First-principles data

Calculations on an unsupported (010) nanosheet comprising 6 cationic layers of orthorhombic Pca21-ZrO2 (bulk P along [001], HCl surface density of 2 per 27 Å² on each of the two faces) with one-shot HSE06 on r2SCAN+rVV10 orbitals and geometries (remark: not checked against measurements) yield a surface energy per unit area (mean of both faces, relative to the crystal and free HCl at 0 K) of -0.19 J/m2, a formation energy relative to monoclinic P21/c bulk and gas-phase HCl at 0 K of 9.8 meV per cation, a polymorph energy of the bulk from which the slab was cut, measured from the monoclinic (P21/c) bulk of 62.4 meV per cation and an adsorption energy per HCl relative to the bare film (negative if favorable) of -1.621 eV. With DFT-r2SCAN, we obtain for migration of the hydrogen interstitial in wurtzite AlN (path: the lowest for long-range travel within one plane, charge +1) (remark: a rival form or path lies close; not checked against measurements) an Em(ΔV/V0 = -1.5%, hydrostatic strain) of 0.801 eV, an Em(ΔV/V0 = +1.5%, hydrostatic strain) of 0.949 eV, a migration energy at -2% biaxial strain in the (001) plane of 0.634 eV, a migration energy at +2% biaxial strain in the (001) plane of 1.084 eV, a lowest migration barrier over all orientations with uniaxial stress along [100] giving -1% strain of 0.768 eV and a lowest migration barrier over all orientations with uniaxial stress along [100] giving +1% strain of 0.883 eV.